Calculated properties

Crystal, System, Functional, Remark, Energy of adsorption before reaction (negative = favourable) [eV], net energy change from isolated reactants to isolated products [eV], Reaction energy from separated reactants to adsorbed products [eV], Desorption energy of the gas-phase product [eV]
H-covered Ge(110) with one adatom bound to each topmost Ge, "etch step (*Ge)(*GeH)2GeH + HF(g) → (*Ge)(*GeH)2GeF + H2(g) (HF replacing H), lateral cell size: 1.36 nm²", HSE06-D3(BJ)//r2SCAN+rVV10 with a ωB97M-V cluster correction, not checked against measurements, -0.11, -0.32, -0.38, 0.06